Task: estimate the PBEsol result for WTiSe2Te2 (P3m1) (cell parameters taken from NbWSe2Te2).
Answer: N(E) within ~0.2 eV of EF 0.366 states/eV per atom

Task: estimate the r2SCAN+SOC result for RhTa (P2_1/m).
Answer: N(E) within ~0.2 eV of EF 0.626 states/eV per atom and mean carrier speed at the Fermi energy 4.684 10⁵ m/s

Q: What does LDA give for D019 Ir3Mo (remark: doubtful)?
A: The N(E) within ~0.2 eV of EF is 0.665 states/eV per atom.

Task: estimate the LDA result for Y2SbO2 (I4/mmm).
Answer: N(E) within ~0.2 eV of EF 0.128 states/eV per atom, Voigt–Reuss–Hill shear modulus 42.39 GPa, Hill-averaged Young's modulus 109.5 GPa, c11 167.7 GPa, c12 74.83 GPa and c13 43.96 GPa